DFT results

Q: What does RPA@r2SCAN give for monoclinic ordered Cs0.5Rb0.5HBrCl [C2]?
A: The E_f is -1.33 eV atom⁻¹.

Q: What does MS1 give for a neutral Si vacancy (site 2 of 6) in SnSi6C2Ge5 [P1] (28-atom cell)?
A: The near-Fermi-level density of states (DOS, window half-width ≈ 0.4 eV) is 0.194 states/eV per atom.

Q: What does vdW-DF3-opt1 give for Y_Sc in tetragonal NbTiSc2Ge2 [P-4m2] (substitution level 1/8)?
A: The near-Fermi-level density of states (DOS, window half-width ≈ 0.4 eV) is 0.785 states/eV per atom.

Q: What does LDA give for an atomically thin sheet of orthorhombic ScSeCl [Pmmn] (1 ML)?
A: The VBM depth below vacuum is 6.06 eV.

Task: estimate the HSE06 result for the (001) surface of SrCrO4 [I41/a] (12.3 Å film).
Answer: theoretical minimum direct band gap 3.983 eV

Task: estimate the r2SCAN result for a neutral La vacancy (next to 8 La and 4 Y) in La6YAl [P4/mmm] (32-atom cell).
Answer: near-Fermi-level density of states (DOS, window half-width ≈ 0.4 eV) 1.357 states/eV per atom

Task: estimate the r2SCAN result for In_Al in orthorhombic AlGa3NP3 [Pmm2] (substitution level 1/4).
Answer: cell length a 3.720 Å, cell parameter along the b axis 3.725 Å, lattice constant c 10.42 Å, average bond length at the dopant site (4 nearest neighbors) 2.474 Å and ΔV/V (per-atom volumes) 1.466 %

Q: What does PBEsol give for neutral V_Pb (site 1 of 2) in monoclinic Ti3Pb2SrO9 [Pm] (30-atom host supercell, chemical potentials taken from the elemental phases)?
A: The ΔEf is 4.04 eV.